crystal, symmetry, system, functional, remark, result
TlSmSe2(11-20) slab, #166, 4.2 Å thick layer, PBEsol+SOC, -, density of electronic states g(E) within roughly 0.2 eV on either side of the Fermi level 2.383 states/eV per atom; largest on-site spin moment 5.222 μ_B; maximum on-site orbital magnetic moment (absolute value) 2.090 μ_B
SnSb3, #166, -, r2SCAN, -, density of electronic states g(E) within roughly 0.2 eV on either side of the Fermi level 0.282 states/eV per atom
Co2RhIr, #119, -, HSEsol, -, density of electronic states g(E) within roughly 0.2 eV on either side of the Fermi level 0.634 states/eV per atom; DOS spin polarization near EF 9.52 %; largest on-site spin moment 2.250 μ_B
BiCaBa2O6(11-20) slab, #148, 6.1 Å thick layer, r2SCAN, -, density of electronic states g(E) within roughly 0.2 eV on either side of the Fermi level 1.202 states/eV per atom
AuRh2La2(1 1 0) slab, #65, 7.6 Å thick layer, HSE06, -, density of electronic states g(E) within roughly 0.2 eV on either side of the Fermi level 0.469 states/eV per atom
La2PtAs2, P63/mmc, "(10-10) surface, 15.0 Å film", GAM, -, density of electronic states g(E) within roughly 0.2 eV on either side of the Fermi level 0.335 states/eV per atom
Sn2Cu, -, "film with its surfaces parallel to the (001) planes, ~12 Å thick, outermost Sn replaced by Sb", HSE06, doubtful, density of electronic states g(E) within roughly 0.2 eV on either side of the Fermi level 0.233 states/eV per atom
Al4RhIr, -, "film with its surfaces parallel to the (010) planes, thickness ≈ 7 Å, indices referred to the ordered cell, Co substituted for the outermost Al", r2SCAN, -, density of electronic states g(E) within roughly 0.2 eV on either side of the Fermi level 0.542 states/eV per atom; largest on-site spin moment 2.013 μ_B
AlInSr3Si2, #44, -, HSE06, -, density of electronic states g(E) within roughly 0.2 eV on either side of the Fermi level 0.235 states/eV per atom
RuMnCaGe2(1 0 0) slab, #119, 8.0 Å thick layer, r2SCAN, -, density of electronic states g(E) within roughly 0.2 eV on either side of the Fermi level 0.441 states/eV per atom; DOS spin polarization near EF -28.57 %; largest on-site spin moment 3.706 μ_B
ZnCoRhTi(1 1 0) slab, #216, 4.2 Å thick layer, OFR2, -, density of electronic states g(E) within roughly 0.2 eV on either side of the Fermi level 0.711 states/eV per atom
Al2ZnCu2(1 0 0) slab, #59, 4.1 Å thick layer, r2SCAN, doubtful, density of electronic states g(E) within roughly 0.2 eV on either side of the Fermi level 0.430 states/eV per atom